Calculated properties

transition-state theory with Eckart tunneling on CCSD(T)//ωB97X-D3(BJ) gives the gas-phase abstraction SiH3N(CH3)2 + NH2 → SiH3N(CH2)(CH3) + NH3 (remark: this method's rates of abstraction were about tenfold off measurements) a log10 k_HPL at 100 °C (k in cm³/molecule/s) of -15.6, a log10 k_HPL at 200 °C (k in cm³/molecule/s) of -15.1, a log10 k_HPL at 300 °C (k in cm³/molecule/s) of -14.7 and a log10 k_HPL at 400 °C (k in cm³/molecule/s) of -14.4.